With ωB97M-V//ωB97X-D3(BJ), we obtain for anion dissociation (MoHCl⁻ → MoH⁻ + Cl, gas phase) (remark: not checked against measurements; a ground state's spin is unsure) an energy change on dissociation at 0 K of 5.18 eV.
Calculations on Nb incorporated on the Hf sublattice in monoclinic HfO₂ (space group P2₁/c) (net spin 0 μB at charge +1 and 1 μB at charge 0) with r²SCAN (remark: this method missed its lab check) yield a donor level (+1/0) above E_v of 3.14 eV and a donor level (+1/0) below E_c of 1.44 eV.
With r²SCAN, we obtain for amorphous indium gallium oxide (In:Ga = 1:1 in atomic ratio) with interstitial chlorine (charge -1, as a chloride ion, with Cl bonded to In at 2.59 Å, In at 2.60 Å, In at 2.78 Å) (remark: a learned potential made the glass) a largest harmonic vibrational wavenumber with only the defect atoms free to move of 273 cm^-1 and a Bader charge on that Cl atom of -0.69 e.
Calculations on an O vacancy with added 2 H near the interface of amorphous Al2O3 on amorphous InGaZn4O7 (6.4 Å into the amorphous InGaZn4O7 from interface 1) with r²SCAN (remark: one site in one model; the passivant doesn't stay bonded at the defect; a nearby site is lower; a lower state of another sort isn't counted; includes a wider rearrangement of the stack; not checked against measurements) yield an E_bind (>0 if bound) with respect to 2 separate H_i at 6.9 Å inside a-InGaZn₄O₇, E_F at the a-InGaZn₄O₇ conduction-band minimum of -0.25 eV.